Calculated properties

compound; symmetry; system; method; remark; result
titanium disilicide; Cmcm; Pt-for-Si substitution, 4c Si position, closest atom Si at 2.38 Å; r2SCAN; not checked against measurements; "relative formation energy of Pt (most stable site = 0) under extreme Ti-rich conditions, at which a native defect forms at no energy cost 0.70 eV; relative formation energy of Pt (most stable site = 0) under extreme Si-rich conditions, at which a native defect forms at no energy cost 0.70 eV; E_f − E_f,min for Pt sites at mid-range chemical potentials 0.70 eV"
rhodium silicide; Pnma; Pt-for-Rh substitution; PBEsol; not checked against measurements; "relative formation energy of Pt (most stable site = 0) under extreme Rh-rich conditions, at which a native defect forms at no energy cost 0.47 eV; relative formation energy of Pt (most stable site = 0) under extreme Si-rich conditions, at which a native defect forms at no energy cost 0.00 eV; E_f − E_f,min for Pt sites at mid-range chemical potentials 0.00 eV"